Calculated properties

[RPBE ΔSCF on r2SCAN+rVV10 geometries] Ru(0001), with a quarter layer of O in hcp hollows (2×2), Cl atom (bonded to Si, and to Ru of the surface) of intact adsorbed SiH3Cl, coverage 0.99 per nm² (remark: its lab check passed, but had no case like this; at best metastable, as a reacted form is lower): core-level Cl 2p3/2 binding energy (from the Fermi level, calibrated to one measured line) = 199.98 eV
[PBEsol ΔSCF on r2SCAN+rVV10 geometries] Cl-terminated Si(100)-(2×1) (one Cl per dimer atom), surface Cl atom (bonded to C of the adsorbate; 0.7 Å below the adsorbate-free surface's top heavy atom) beside reacted 3-hexyne (turned into C6H10Cl (with Cl from the slab, on Si)), adsorbed at an areal density of 0.85/nm² (remark: other products may be lower): core-level Cl 2p3/2 binding energy (from the vacuum level of the adsorbate-free surface, calibrated to one measured line) = 205.01 eV
[RPBE ΔSCF on r2SCAN+rVV10 geometries] clean Mo(110), Cl atom (in Cl3Ti; bonded to Ti, and to 2 Mo of the surface; Cl-Ti 2.48 Å, Cl-surface Mo 2.61 Å) of the adsorbed product of the step TiCl4 → TiCl3* + Cl*, adsorbed at an areal density of 0.89/nm² (remark: its lab check passed, but had no case like this; the product may have lower forms): core-level Cl 2p3/2 binding energy (from the Fermi level, calibrated to one measured line) = 199.64 eV
[r2SCAN ΔSCF on r2SCAN+rVV10 geometries] amorphous Al2O3 with 7.2 OH groups/nm², Cl atom (in HCl, which has no bond to the surface; bonded to H) of reacted PCl3 (split into Cl2P (on O) and HCl (with H from the slab, with no bond to the surface)), adsorbed at an areal density of 0.90/nm² (remark: its lab check passed, but had no case like this; one small patch, and a learned potential made the glass; the surface is metastable, as it has a lower form; other products may be lower): core-level Cl 2p3/2 binding energy (from the vacuum level of the adsorbate-free surface, calibrated to one measured line) = 206.05 eV
[r2SCAN ΔSCF on r2SCAN+rVV10 geometries] SiO2 (amorphous, dried, strained and exposed Si, free OH: 1.4/nm²), Cl atom (bonded to Si of the surface) of reacted AlCl3 (split into AlCl2 (on O) and Cl (on Si)), adsorbed at an areal density of 0.69/nm² (remark: its lab check passed, but had no case like this; one small patch, and a learned potential made the glass; the surface is metastable, as it has a lower form; other products may be lower): core-level Cl 2p3/2 binding energy (from the vacuum level of the adsorbate-free surface, calibrated to one measured line) = 205.76 eV
[PBEsol ΔSCF on r2SCAN+rVV10 geometries] bare a-InGaZnO4, Cl atom (bonded to Hf, and to Ga of the surface) of intact adsorbed HfCl4, adsorbed at an areal density of 0.86/nm² (remark: its lab check passed, but had no case like this; one small patch, and a learned potential made the glass): core-level Cl 2p3/2 binding energy (from the vacuum level of the adsorbate-free surface, calibrated to one measured line) = 204.69 eV
[PBEsol ΔSCF on r2SCAN+rVV10 geometries] Ir(111)-(2×2) with 0.25 ML of O in fcc sites, Cl atom (bonded to Hf; one of 2 alike) of intact adsorbed HfCl4, adsorbed at an areal density of 0.98/nm² (remark: its lab check passed, but had no case like this): core-level Cl 2p3/2 binding energy (from the Fermi level, calibrated to one measured line) = 198.03 eV
[PBEsol ΔSCF on r2SCAN+rVV10 geometries] clean Cu(111), Cl atom (bonded to 3 Cu of the surface) of adsorbed atomic Cl, adsorbed at an areal density of 1.14/nm²: core-level Cl 2p3/2 binding energy (from the Fermi level, calibrated to one measured line) = 198.41 eV